crystal & symmetry & system & theory & change in total supercell magnetisation on introducing a vacancy [μ_B] \\
\hline
1T-zirconium(IV) telluride & P-3m1 & neutral vacant Zr site (Va$_{\mathrm{Zr}}$) & r2SCAN+rVV10 & 0.00 \\
monoclinic TiGeTe$_6$ & C2/m & neutral vacant Ge site (Va$_{\mathrm{Ge}}$) & r2SCAN+rVV10 & 0.00 \\
Mg2HgCdSe4 & I-42m & neutral Cd vacancy & r2SCAN+rVV10 & 0.00 \\
trigonal Na$_2$BaMnV$_2$O$_8$ & P-3 & neutral vacant O site (Va$_{\mathrm{O}}$) & r2SCAN+U & 0.00 \\
hexagonal Zr$_5$Al$_3$N & P6$_3$/mcm & neutral vacant N site (Va$_{\mathrm{N}}$) & r²SCAN & 0.00 \\
tetragonal HgCdTe$_2$ & P-4m2 & neutral vacant Cd site (Va$_{\mathrm{Cd}}$) & r2SCAN+rVV10 & 0.00 \\
rhombohedral Mn$_3$WO$_6$ & R-3 & neutral vacant O site (Va$_{\mathrm{O}}$) & r2SCAN+U & 0.00 \\
hexagonal Nb$_3$AsSe$_3$ & P6$_3$/m & neutral vacant Se site (Va$_{\mathrm{Se}}$) & r²SCAN & 0.00 \\